{"compound": "Ga2GeTe", "space_group": "No. 122", "method": "r²SCANh", "calculated E_gap [eV]": 1.18}
{"compound": "GaSiO3", "space_group": "No. 15", "method": "r²SCANh", "ε∞": 2.65, "lowest zone-center optical phonon frequency [cm⁻¹]": 73, "highest zone-centre vibrational frequency including the LO shift [cm⁻¹]": 1222}
{"compound": "Ca2Ge3O8", "space_group": "No. 12", "method": "HSE06 hybrid DFT", "cell volume per atom [Å³ per atom]": 11.6}
{"compound": "pyrophanite (MnTiO3)", "method": "r²SCAN+U", "lowest zone-center optical phonon frequency [cm⁻¹]": 164}
{"compound": "NaNiB3O7", "space_group": "No. 67", "system": "(111)-oriented surface, no spin", "method": "r²SCAN+U", "remark": "may be polar", "surface formation energy [J/m2]": 1.30}
{"compound": "SrMg2Sb2 (strontium magnesium antimonide)", "space_group": "No. 164", "method": "r²SCAN+rVV10", "elastic shear modulus [GPa]": 30, "modulus of elasticity [GPa]": 72}
{"compound": "dolomite-type MgSn(BO3)2", "method": "r²SCAN+rVV10", "net magnetic moment μ [μB/atom]": 0.00}
{"compound": "Ag3F8", "space_group": "P21/c", "method": "r²SCAN+U, from the elastic constants", "polycrystalline P-wave velocity VP [km s⁻¹]": 2.91, "polycrystalline shear wave velocity vs [km s⁻¹]": 1.52, "θD from the elastic constants Cij [K]": 211}